Simulation summary

Calculations on MnPtTeO<sub>6</sub> (P-31c) with r²SCAN+U yield a Pugh's ratio B/G of 2.13, a v<sub>l</sub> of 5.44 km/s, a transverse elastic wave velocity v<sub>t</sub> of 2.92 km/s, an average sound velocity of 3.26 km/s, a Debye temperature of 426 K and a minimum lattice contribution to the thermal conductivity of 1.2 W/m-K.
Calculations on C<sub>4</sub>H<sub>8</sub>Cd<sub>3</sub>N<sub>6</sub>O<sub>10</sub>S<sub>2</sub> (P2<sub>1</sub>/c) with r²SCAN+rVV10 shifted to the HSE06 gap yield a RI at 589 nm (along b) of 1.58, a n(589 nm) for E ⊥ bc of 1.69 and a refractive index n in the crystallographic c direction at λ = 589 nm of 1.73.
With r²SCAN, we obtain for YCu<sub>4</sub>In<sub>8</sub> (I4/mmm) an Im ε<sub>inter</sub> at ħω = 0.5 eV of 106, an Im ε<sub>inter</sub> at ħω = 0.75 eV of 73, an Im ε<sub>inter</sub> at ħω = 1 eV of 64, an Im ε<sub>inter</sub> at ħω = 1.25 eV of 62, an Im ε<sub>inter</sub> at ħω = 1.5 eV of 49 and an Im ε<sub>inter</sub> at ħω = 2 eV of 33.
With r²SCAN, we obtain for YPt<sub>2</sub>B (P6<sub>2</sub>22) a CIELAB lightness L* of 75, an a* (CIELAB colour) of 1, a CIELAB b* of 5 and a chroma (C*<sub>ab</sub>) of 5.
With r²SCAN+rVV10, we obtain for K2NaLuP2 (Ibam) an E<sub>f</sub> of -0.88 eV atom⁻¹.
Calculations on Zr<sub>2</sub>IrCu (P2<sub>1</sub>/m) with r²SCAN yield a Re ε<sub>r</sub> at 633 nm wavelength of 0.16 and an imaginary part of the relative permittivity at 633 nm of 21.
Calculations on Fe3Ir4 (I4/mmm) with r²SCAN yield a Re ε<sub>r</sub> at 633 nm wavelength of -11 and an imaginary part of the relative permittivity at 633 nm of 34.
Calculations on SnSbAs<sub>2</sub> (Cm) with r²SCAN+rVV10 yield a Sn-5s N(E<sub>F</sub>) per eV per Sn atom of 0.15, a Sn-5p N(E<sub>F</sub>) per eV per Sn atom of 0.24, a Sb-5s N(E<sub>F</sub>) per eV per Sb atom of 0.085, a Sb-5p N(E<sub>F</sub>) per eV per Sb atom of 0.31, an As-4s N(E<sub>F</sub>) per eV per As atom of 0.040 and an As-4p N(E<sub>F</sub>) per eV per As atom of 0.32.
With r²SCAN+rVV10, we obtain for diphosphorus triselenide (P<sub>2</sub>Se<sub>3</sub>) (P2<sub>1</sub>/c) a C<sub>11</sub> of 25.4 GPa, a C<sub>12</sub> of 2.1 GPa, a C<sub>13</sub> of 24.7 GPa, a C<sub>22</sub> of 27.7 GPa, a C<sub>23</sub> of 9.3 GPa and a C<sub>33</sub> of 94.5 GPa.
Calculations on Ba<sub>2</sub>CuZnMn<sub>2</sub>F<sub>14</sub> (C2/c) with HSE06 yield a calculated bandgap of 3.73 eV.
Calculations on SrLaScO<sub>4</sub> (Cmc2<sub>1</sub>) with r²SCAN yield a theoretical density of 5.40 g/cc.
With r²SCAN, we obtain for Sr2AuGa3 (P-6m2) a magnetic moment of 0.09 μB per atom.
Calculations on Ti<sub>6</sub>Nb<sub>5</sub>Pd (Immm) with r²SCAN yield a largest spin magnetic moment in an atom-centered sphere of 0.40 μB.
With r²SCAN+rVV10 shifted to the HSE06 gap, we obtain for Sr<sub>2</sub>BiGaTe<sub>5</sub> (Cmc2<sub>1</sub>) an a-axis refractive index at 589 nm of 4.09, a RI at 589 nm (along b) of 3.70 and a refractive index n in the crystallographic c direction at λ = 589 nm of 3.71.
Calculations on K<sub>2</sub>BP<sub>2</sub>O<sub>8</sub> (I-42d) with HSE06 yield a calculated band gap in one spin channel of 7.90 eV.
With r²SCAN, we obtain for AcH(CN<sub>2</sub>) (P2<sub>1</sub>/m) an average Ac Bader charge of 2.22 e, an average C Bader charge of 1.73 e, an average N Bader charge of -1.64 e and an average H Bader charge of -0.66 e.